{"compound": "amorphous WO3 with 4.1 OH/nm² (model of the native oxide on W)", "system": "tricarbonyl(trimethylenemethane)ruthenium adsorbed on a full inhibitor layer of (dimethylamino)trimethylsilane (bound by SiMe3(NMe2) + H* → SiC3H9* + C2H7N; 2.7 per nm²), 1.46 nm² supercell, gas pressure 10 Pa", "method": "transition-state theory on HSE06-D3(BJ)//r2SCAN+rVV10", "remark": "not checked against measurements; one patch of a glass that a learned potential made; with estimated vibrations", "log10 of the equilibrium fractional coverage by the intact molecule at 250 °C, ignoring reactions": -9.5}
{"compound": "methylated amorphous SiO2 as a model for SiOCH, with 2.8 Si–CH3 nm⁻² and 1.4 OH nm⁻²", "system": "(1,3-cyclohexadiene)(p-cymene)ruthenium adsorbed on a full inhibitor layer of acetic acid (bound by AcOH + OH* → C2H3O2* + H2O; 0.7 per nm²), 1.45 nm² supercell, gas pressure 10 Pa", "method": "transition-state theory on rev-vdW-DF2//r2SCAN+rVV10", "remark": "not checked against measurements; one patch of a glass that a learned potential made; the slab may have a lower form; with estimated vibrations", "log10 of the equilibrium fractional coverage by the intact molecule at 250 °C, ignoring reactions": -9.2}
{"compound": "bare Ru(0001)", "system": "pentakis(dimethylamido)tantalum adsorbed on a full inhibitor layer of acetic acid (bound by AcOH → C2H3O2* + ½ H2; 7.6 per nm²), less one molecule per cell,, 1.57 nm² cell, gas at 10 Pa", "method": "transition-state theory on optB88-vdW//r2SCAN+rVV10", "remark": "not checked against measurements; with estimated vibrations", "log10 of the equilibrium fractional coverage by the intact molecule at 250 °C, ignoring reactions": -8.9}
{"compound": "bare W(110)", "system": "tetrakis(dimethylamido)hafnium adsorbed on a full inhibitor layer of hexanethiol (bound by HexSH → C6H13S* + ½ H2; 6.1 per nm²), less one molecule per cell,, 1.48 nm² cell, gas at 10 Pa", "method": "transition-state theory on optB88-vdW//r2SCAN+rVV10", "remark": "not checked against measurements; the reference layer relaxed to a lower form; with estimated vibrations", "log10 of the equilibrium fractional coverage by the intact molecule at 250 °C, ignoring reactions": -6.2}
{"compound": "amorphous Al2O3 film surface with an areal OH density of 7.2/nm²", "system": "tricarbonyl(cycloheptatriene)molybdenum adsorbed on a full inhibitor layer of aniline (bound by aniline + OH* → C6H6N* + H2O; 4.5 per nm²), less one molecule per cell,, 1.11 nm² supercell, gas pressure 10 Pa", "method": "transition-state theory on HSE06-D3(BJ)//r2SCAN+rVV10", "remark": "not checked against measurements; one patch of a glass that a learned potential made; the slab has a lower form; with estimated vibrations", "log10 of the equilibrium fractional coverage by the intact molecule at 250 °C, ignoring reactions": -7.7}
{"compound": "amorphous HfO2 with 6.7 OH per nm²", "system": "butylamine adsorbed, 1.19 nm² cell, gas at 10 Pa", "method": "transition-state theory on r2SCAN+rVV10", "remark": "not checked against measurements; one patch of a glass that a learned potential made", "log10 of the equilibrium fractional coverage by the intact molecule at 250 °C, ignoring reactions": -0.6}
{"compound": "clean molybdenum (110) surface", "system": "Mo(CO)6 adsorbed on a full inhibitor layer of butanethiol (bound by BuSH → C4H9S* + ½ H2; 5.9 per nm²), 1.54 nm² supercell, gas pressure 10 Pa", "method": "transition-state theory on optB88-vdW//r2SCAN+rVV10", "remark": "not checked against measurements; with estimated vibrations", "log10 of the equilibrium fractional coverage by the intact molecule at 250 °C, ignoring reactions": -8.6}
{"compound": "bare Cu(111)", "system": "tricarbonyl(2,3-dimethylbutadiene)ruthenium adsorbed on a full inhibitor layer of acetylacetone (enol) (bound by Hacac → C5H7O2* + ½ H2; 2.7 per nm²), less one molecule per cell,, 1.48 nm² cell, gas at 10 Pa", "method": "transition-state theory on rev-vdW-DF2//r2SCAN+rVV10", "remark": "not checked against measurements; the inhibitors move aside, over an unknown barrier; with estimated vibrations", "log10 of the equilibrium fractional coverage by the intact molecule at 250 °C, ignoring reactions": -7.6}
{"compound": "NH2/NH-terminated amorphous Si3N4 (4.3 NH2/nm², 4.3 NH/nm²)", "system": "tricarbonyl(1,3-cyclohexadiene)ruthenium adsorbed, 1.16 nm² supercell, gas pressure 10 Pa", "method": "transition-state theory on r2SCAN+rVV10", "remark": "not checked against measurements; one patch of a glass that a learned potential made; the slab has a lower form", "log10 of the equilibrium fractional coverage by the intact molecule at 250 °C, ignoring reactions": -7.0}
{"compound": "Co(0001), with a full layer of H in fcc hollows", "system": "butanethiol adsorbed, 0.84 nm² cell, gas at 10 Pa", "method": "transition-state theory on r2SCAN+rVV10", "remark": "not checked against measurements", "log10 of the equilibrium fractional coverage by the intact molecule at 250 °C, ignoring reactions": -7.6}
{"compound": "clean TiN(100) surface", "system": "H2O adsorbed on a full inhibitor layer of ethanol (bound by EtOH → C2H5O* + ½ H2; 6.7 per nm²), 1.78 nm² supercell, gas pressure 10 Pa", "method": "transition-state theory on r2SCAN+rVV10", "remark": "this method missed its lab check on layers' densities and losses; the reference surface relaxed to a lower form", "log10 of the equilibrium fractional coverage by the intact molecule at 250 °C, ignoring reactions": -2.9}
{"compound": "amorphous InGaZnO4 film surface with an areal OH density of 6.9/nm²", "system": "tricarbonyl(trimethylenemethane)ruthenium adsorbed, 1.16 nm² supercell, gas pressure 10 Pa", "method": "transition-state theory on HSE06-D3(BJ)//r2SCAN+rVV10", "remark": "not checked against measurements; one patch of a glass that a learned potential made; the slab has a lower form", "log10 of the equilibrium fractional coverage by the intact molecule at 250 °C, ignoring reactions": -5.5}